Computed values

formula & functional & Δ$_r$H(298 K) [kJ/mol] \\
\hline
gas-phase reaction BBr$_2$NH$_2$ + NH$_3$ → BBr(NH$_2$)$_2$ + HBr & PW6B95-D3(BJ)//ωB97X-D3(BJ) & -27.2 \\